According to ωB97X-D3(BJ), the activated complex through which InF3 and SiCl(CH3)3 exchange ligands in the gas phase to form InClF2 and SiF(CH3)3 (singlet path) has a breaking In–F bond length of 2.05 angstrom, a MBO of the breaking In–F bond of 0.45, a breaking Si–Cl bond length of 2.47 angstrom, a MBO of the breaking Si–Cl bond of 0.53, an incipient In–Cl bond distance of 2.40 angstrom and a Mayer bond order of the forming In-Cl bond of 0.61. At the DFT-r2SCAN level, the (Si_Ga + Vac_Ga) complex in wurtzite gallium(III) nitride in P63mc, No. 186 (charge -1, C1 symmetry, local vibrational mode: the 4th highest of 6 found about its light atoms, in a phonon gap) (remark: the defect has a further local mode, which wasn't calculated) shows a tilt of the defect Si atom's oscillation direction away from the c-axis of 77 °.